At the B2GP-PLYP-D3(BJ)//ωB97X-D3(BJ) level, the gas-phase dissociation InMe3(NCMe) → InMe3 + MeCN (NCMe: acetonitrile) (remark: not checked against measurements) shows a bond dissociation energy at 0 K of 0.48 eV.